| Formula | Case | Theory | Remark | Result |
|---|---|---|---|---|
| AsH3 adsorbed on bare TiN(111), ending in Ti | coverage 1.08 per nm², intact | r2SCAN+rVV10 | the slab's magnetism is unchecked; the slab's magnetism is probably much exaggerated; at best metastable, as a reacted form is lower in r2SCAN+rVV10 | deformation energy of the surface 0.00 eV; deformation energy of the adsorbate 0.02 eV; interaction energy of the deformed adsorbate and surface -1.04 eV; nonlocal dispersion term of the adsorption energy -0.21 eV; zero-point energy change on adsorption 0.04 eV; highest harmonic wavenumber of the adsorbate 2144 cm-1 |
| aniline adsorbed on hydroxylated monoclinic ZrO2(-111), with 2.3 terminal OH, 2.3 bridging OH and 2.3 H2O per nm² | adsorbed as the whole molecule, 0.75 per square nanometre | r2SCAN+rVV10 | - | deformation energy of the surface 0.23 eV; deformation energy of the adsorbate 0.03 eV; interaction energy of the deformed adsorbate and surface -1.60 eV; nonlocal dispersion term of the adsorption energy -0.44 eV |
| bare Cu(100) with adsorbed CpCo(CO)2 | adsorbed as the whole molecule, 0.99 per square nanometre | r2SCAN+rVV10 | partly dissociated, with a bond stretched by over 18% | deformation energy of the surface 0.21 eV; deformation energy of the adsorbate 4.98 eV; interaction energy of the deformed adsorbate and surface -7.23 eV; nonlocal dispersion term of the adsorption energy -0.84 eV |
| EtOH adsorbed on fluorinated MgO(111), with 13.1 bridging F per nm² | adsorbed as the whole molecule, 1.09 per square nanometre | r2SCAN+rVV10 | - | deformation energy of the surface 0.02 eV; deformation energy of the adsorbate 0.00 eV; interaction energy of the deformed adsorbate and surface -0.28 eV; nonlocal dispersion term of the adsorption energy -0.16 eV |
| InMe3 adsorbed on AlN(10-10), with one OH on each top Al and one H on each top N | adsorbed as the whole molecule, 1.08 per square nanometre | r2SCAN+rVV10 | the surface is metastable, as it has a lower form | deformation energy of the surface 0.21 eV; deformation energy of the adsorbate 0.10 eV; interaction energy of the deformed adsorbate and surface -1.33 eV; nonlocal dispersion term of the adsorption energy -0.36 eV |
| OH over fluorinated c-Y2O3(111) (bixbyite, 9.3 F per nm²) | adsorbed as the whole molecule, 0.52 per square nanometre | r2SCAN+rVV10 | a self-trapped state could be lower; the gap nearly closes, so it's sensitive to the cell and method; one of several forms of this termination; a bond of the surface opens | deformation energy of the surface 3.10 eV; deformation energy of the adsorbate 0.01 eV; interaction energy of the deformed adsorbate and surface -4.63 eV; nonlocal dispersion term of the adsorption energy -0.10 eV; zero-point energy change on adsorption 0.15 eV; highest harmonic wavenumber of the adsorbate 3597 cm-1 |
| Si(OEt)4 adsorbed on Ge(100)-(2×1), with one OH and one H on each dimer, and every OH on the same side of the row | adsorbed as the whole molecule, 0.78 per square nanometre | r2SCAN+rVV10 | - | deformation energy of the surface 0.18 eV; deformation energy of the adsorbate 0.17 eV; interaction energy of the deformed adsorbate and surface -1.38 eV; nonlocal dispersion term of the adsorption energy -0.56 eV |
| OH adsorbed on α-quartz SiO2(10-10) with 7.6 vicinal silanols per nm² | coverage 0.76 per nm², intact | r2SCAN+rVV10 | - | deformation energy of the surface 0.16 eV; deformation energy of the adsorbate 0.00 eV; interaction energy of the deformed adsorbate and surface -0.68 eV; nonlocal dispersion term of the adsorption energy -0.09 eV; zero-point energy change on adsorption 0.09 eV; highest harmonic wavenumber of the adsorbate 3739 cm-1 |